Computed values

Task: estimate the r²SCAN result for NiS (nickel(II) sulfide) [#164].
Answer: DOS within ~0.4 eV of E<sub>F</sub> 0.701 states/eV per atom

Q: What does r²SCAN give for VCo2Sn [Fm-3m]?
A: The DOS within ~0.4 eV of E<sub>F</sub> is 0.631 states/eV per atom, the spin polarisation of the electronic states near the Fermi level is 96.22 % and the maximum atom-resolved spin moment is 1.191 μB.